Computed values

Mn$_{In}$ in ZnInGaO$_{4}$ (indium gallium zinc oxide) [R3m] (modeled as ordered, defect of charge +1 with 3 unpaired spins, ignoring phonon scattering by free carriers, mean over all directions) was studied in r²SCAN + T-matrix and Boltzmann transport (remark: this method missed its lab check on dopants that give free carriers; the defect's scattering is probably a little low; leaves out scattering by the defect's spin or reorientation; the change in the bonds probably reaches beyond the atoms calculated; the real, disordered material conducts heat much less well), where its threshold defect concentration (10% decrease in lattice thermal conductivity κ$_{lat}$, 300 K) equals 9.7e+19 cm⁻³. Within PBEsol (partly with r²SCAN force constants) + T-matrix and Boltzmann transport, Fe$_{Si}$ in 4H-silicon carbide [P6$_{3}$mc] (polytype 4H, Si h-site, defect charge +2, spin 2S = 2, no carrier-phonon scattering, orientational average) (remark: the same calculation in r2SCAN missed its lab check on dopants that give free carriers; the defect's scattering is probably a little low; leaves out scattering by the defect's spin or reorientation; from a small supercell, whose images affect the defect strongly; sensitive to a small gap between the defect's levels) is found to have a threshold defect concentration (10% decrease in lattice thermal conductivity κ$_{lat}$, 300 K) of 6.6e+18 cm⁻³ and a threshold defect concentration (50% decrease in lattice thermal conductivity κ$_{lat}$, 300 K) of 1.1e+20 cm⁻³.